{"formula": "Lu2ZrS", "sg": "R-3m", "xc": "r²SCAN", "crystallographic density D_x [g/cm³]": 8.33, "cohesion energy [eV atom⁻¹]": 5.30, "DOS(E_F) [per eV per atom]": 0.874}
{"formula": "BaGaGeH", "sg": "P3m1", "xc": "r²SCAN+rVV10", "crystallographic density D_x [g/cm³]": 5.55, "ΔE vs. competing phases [meV atom⁻¹]": 31, "cohesion energy [eV atom⁻¹]": 3.52}
{"formula": "ScBeC", "sg": "P63/mmc", "xc": "GGA-PBE", "crystallographic density D_x [g/cm³]": 3.59, "ΔE vs. competing phases [meV atom⁻¹]": -86, "cohesion energy [eV atom⁻¹]": 5.69, "DOS(E_F) [per eV per atom]": 0.38}
{"formula": "half-Heusler LiAuSb", "xc": "r²SCAN", "crystallographic density D_x [g/cm³]": 8.54, "ΔE vs. competing phases [meV atom⁻¹]": -90, "cohesion energy [eV atom⁻¹]": 3.02, "DOS(E_F) [per eV per atom]": 0.37}
{"formula": "TiNF", "sg": "Pbcm", "xc": "r²SCAN", "crystallographic density D_x [g/cm³]": 4.31, "ΔE vs. competing phases [meV atom⁻¹]": 24, "cohesion energy [eV atom⁻¹]": 5.94}
{"formula": "Cu2Zr2Te5", "sg": "C2/m", "case": "NM calculation", "xc": "r²SCAN", "crystallographic density D_x [g/cm³]": 6.16, "cohesion energy [eV atom⁻¹]": 4.09, "DOS(E_F) [per eV per atom]": 0.101}
{"formula": "Cs2NaInF6", "sg": "Fm-3m", "xc": "r²SCAN+rVV10", "crystallographic density D_x [g/cm³]": 5.02, "ΔE vs. competing phases [meV atom⁻¹]": -48, "cohesion energy [eV atom⁻¹]": 4.14, "experimental value": "density 4.87 g/cm³ (K2NaCrF6 type, X-ray density)"}
{"formula": "KLuF4", "sg": "Cmcm", "xc": "r²SCAN", "crystallographic density D_x [g/cm³]": 4.24, "cohesion energy [eV atom⁻¹]": 5.36, "experimental value": "KLuF4 (phase not stated): density 5.2 g/cm³"}